{"compound": "the reaction SiI2N(CH3)2* → N(CH3)2* + SiI2* on Si-terminated hexagonal MoSi2(10-11)", "method": "rev-vdW-DF2", "remark": "this method missed its lab check; the barrier may be too low, as DFT didn't follow the whole path", "forward activation barrier from the adsorbed reactant [eV]": 0.37}
{"compound": "cyclo[CCHCHCHCHCH](a) → cyclo[CCCHCHCHCH](a) + H(a) step on a Mo3Si(110) slab with Si termination", "method": "RPBE//rev-vdW-DF2", "forward activation barrier from the adsorbed reactant [eV]": 0.66}
{"compound": "reaction Mo(Cp)* → Mo(cyclo[CCHCHCHCH])* + H* on Mo(111)", "method": "optB88-vdW//rev-vdW-DF2", "remark": "the same calculation in rev-vdW-DF2 missed its lab check", "forward activation barrier from the adsorbed reactant [eV]": 1.26}
{"compound": "the reaction Mo(NH3)F4* → Mo(NH2)F4* + H* on Mo/N-terminated β-Mo2N(001)", "method": "rev-vdW-DF2", "remark": "this method missed its lab check", "forward activation barrier from the adsorbed reactant [eV]": 1.03}
{"compound": "decomposition of *CCHC to *CHC and *C on O-modified Ru(0001) (O adatom coverage 3.9 nm⁻²)", "system": "1.02 nm² surface supercell", "method": "r2SCAN+rVV10//rev-vdW-DF2", "remark": "the same calculation in rev-vdW-DF2 missed its lab check on clean surfaces' barriers; the barrier may be too high, as the path starts above the reactants' lowest state", "forward activation barrier from the adsorbed reactant [eV]": 1.44, "reverse activation energy relative to the separately adsorbed products [eV]": 1.00, "TS energy shift, covered minus clean surface, gas-referenced [eV]": 1.24}
{"compound": "the reaction SiHF3* → SiF3* + H* on Si-terminated MnP-type RhSi(011) (axes b < a < c)", "method": "optB88-vdW//rev-vdW-DF2", "remark": "the same calculation in rev-vdW-DF2 missed its lab check; the saddle is mainly another motion than the bond's breaking", "forward activation barrier from the adsorbed reactant [eV]": 0.05, "E_a,app (from the gas-phase reactant) [eV]": -0.26}
{"compound": "cyclo[C(CO)CHCHCHCH]* → cyclo[C(C)CHCHCHCH]* + O* on Rh(211)", "method": "RPBE//rev-vdW-DF2", "forward activation barrier from the adsorbed reactant [eV]": 1.20, "E_a,app (from the gas-phase reactant) [eV]": -0.82}
{"compound": "reaction Ir(EtCp)(chd)* → Ir(EtCp)* + chd* on Ir(211) precovered with 1.6 (EtCp) per nm²", "system": "1.82 nm² cell, chd: 1,3-cyclohexadiene", "method": "optB88-vdW//rev-vdW-DF2", "remark": "the same calculation in rev-vdW-DF2 missed its lab check on clean surfaces' barriers", "forward activation barrier from the adsorbed reactant [eV]": 0.68, "E_a,app (from the gas-phase reactant) [eV]": -2.23}
{"compound": "the reaction CH2N* → HCN* + H* on Si-terminated CoSi2(111)", "method": "RPBE//rev-vdW-DF2", "forward activation barrier from the adsorbed reactant [eV]": 1.31}
{"compound": "SiH2N(CH3)2* → N(CH3)2* + SiH2* on Ni-terminated δ-Ni2Si(100) (lattice parameters b < a < c)", "method": "r2SCAN+rVV10//rev-vdW-DF2", "remark": "the same calculation in rev-vdW-DF2 missed its lab check", "forward activation barrier from the adsorbed reactant [eV]": 1.33}
{"compound": "the reaction Cu(hfac)2* → Cu(CF3C(O)CC(CF3)O)(hfac)* + H* on Al-terminated θ-CuAl2(001) precovered with 2.7 CH3 per nm²", "system": "1.83 nm² cell, hfac: hexafluoroacetylacetonate", "method": "RPBE//rev-vdW-DF2", "remark": "the surface itself rearranges; it may split as it lands; the barrier may be too high, as the path starts above the reactants' lowest state", "forward activation barrier from the adsorbed reactant [eV]": 2.78}
{"compound": "elementary step CH2C(O)CHC(CH2)O* + * → CH2C(O)CHC(CH)O* + H* on Pt(111)", "method": "rev-vdW-DF2", "remark": "this method missed its lab check", "forward activation barrier from the adsorbed reactant [eV]": 0.85}
{"compound": "Ta(NH2)Cl* dissociation to Ta(NH2)* + Cl* over ε-TaN(10-11) with N termination", "method": "rev-vdW-DF2", "remark": "this method missed its lab check", "forward activation barrier from the adsorbed reactant [eV]": 0.63}
{"compound": "reaction Ti(N(CH3)2)4* → Ti(N(CH3)2)3* + N(CH3)2* on Si-terminated C54-TiSi2(111)", "method": "RPBE//rev-vdW-DF2", "remark": "the reactant is unbound in this method, so this means little", "forward activation barrier from the adsorbed reactant [eV]": 0.26}
{"compound": "reaction chain-C6* → 2 CCC* on Al/Rh-terminated RhAl(110)", "system": "chain-C6: a chain of bare carbon atoms", "method": "optB88-vdW//rev-vdW-DF2", "remark": "the same calculation in rev-vdW-DF2 missed its lab check; a much lower path may exist", "forward activation barrier from the adsorbed reactant [eV]": 2.27}
{"compound": "elementary step CH3NH2* + * → CH3NH* + H* on Co(0001)", "method": "optB88-vdW//rev-vdW-DF2", "remark": "the same calculation in rev-vdW-DF2 missed its lab check", "forward activation barrier from the adsorbed reactant [eV]": 1.19, "E_a,app (from the gas-phase reactant) [eV]": 0.09}
{"compound": "C6* chain formation from the C6* ring on silicon-terminated NiSi2(111)", "system": "chain-C6: a chain of bare carbon atoms, ring-C6: a ring of bare carbon atoms", "method": "rev-vdW-DF2", "remark": "this method missed its lab check; the surface itself rearranges", "forward activation barrier from the adsorbed reactant [eV]": 0.62}
{"compound": "CH2OH(a) → CHOH(a) + H(a) on NiAl(110)-Al/Ni", "method": "RPBE//rev-vdW-DF2", "forward activation barrier from the adsorbed reactant [eV]": 0.91}
{"compound": "the reaction CHCCH* → CHC* + CH* on Si-terminated IrSi(011) (axes b < a < c)", "method": "optB88-vdW//rev-vdW-DF2", "remark": "the same calculation in rev-vdW-DF2 missed its lab check", "forward activation barrier from the adsorbed reactant [eV]": 1.96}
{"compound": "decomposition SiH2Cl2* → SiHCl2* + H* over Si-terminated PtSi(011), indexed with b < a < c", "method": "r2SCAN+rVV10//rev-vdW-DF2", "remark": "the same calculation in rev-vdW-DF2 missed its lab check", "forward activation barrier from the adsorbed reactant [eV]": 0.31, "E_a,app (from the gas-phase reactant) [eV]": -0.10}
{"compound": "surface reaction Al(CH3CH(CH2)CH3)Cl2(ads) → AlCl2(ads) + CH3CH(CH2)CH3(ads) on IrAl(110), Al/Ir-terminated", "method": "r2SCAN+rVV10//rev-vdW-DF2", "remark": "the same calculation in rev-vdW-DF2 missed its lab check; an earlier saddle may be higher; the top lies below the separated reactants or products", "forward activation barrier from the adsorbed reactant [eV]": -0.02, "E_a,app (from the gas-phase reactant) [eV]": -2.42}